Simulation summary

[MACE-MPA-0 (machine-learned potential)] TiPdSi2 (#31): minimum optical phonon frequency ω_min at the Γ point (imaginary modes negative) = 85.49 cm⁻¹
[MACE-MPA-0 (machine-learned potential)] BaSr2Nb3O9 (#164): average volume per atom = 14 Å³/atom
[PW91] chalcopyrite silver gallium sulfide (#122) (remark: doubtful: it includes the strain energy of another functional's geometry): formation energy per atom = -0.5 eV per atom; vs experimental value: formation enthalpy = -302.8 kJ/mol (298 K, EMF)
[r2SCAN] (110)-oriented zincblende aluminum arsenide surface, 8.1 Å slab (remark: doubtful: it includes the strain energy of another functional's geometry): surface energy σ = 0.9 J/m2
[r2SCAN] Sn2CGe (Pmn21), (100) surface, 3.9 Å film: VBM depth below vacuum = 4.8 eV
[PBE0@PBE] NaBiF4 (sodium bismuth fluoride) (#166): computed band-gap energy = 6.7 eV
[PBE] (11-20)-oriented Be3HgS2Se2 surface (#160), 3.6 Å slab: electron affinity χ = 3.3 eV
[HSE06@PBE] (0001)-oriented rh-indium oxide surface, 12.3 Å slab: computed E_g (direct) = 2.683 eV; vs experimental value: bulk In2O3 (Ia-3): band gap = 2.89 eV
[PBE+D3(BJ)] MoSSe (#12), 2D sheet, layer number N = 1: VBM depth below vacuum = 5.5 eV
[PBE] MoGeSi (I4mm), (100) surface, 4.9 Å film: mean nearest-neighbour distance = 2.504 Å, geometric slab thickness excluding atomic radii = 3.649 Å, minimum interatomic distance = 2.365 Å
[PBE+D3(BJ)] Ga2TeSe (P-6m2), Ge substituting for Ga (next to 1 Ga and 3 Te), 1 in 16: a = 3.942 Å, c-axis length = 16.28 Å, ⟨d_NN⟩ (dopant site, 4-fold coordination) = 2.623 Å, ΔV/V (per-atom volumes) = -0.355 %
[PBEsol] (10-10)-oriented Ga3PAs2 surface (#186), 3.4 Å slab: electron affinity χ = 3.5 eV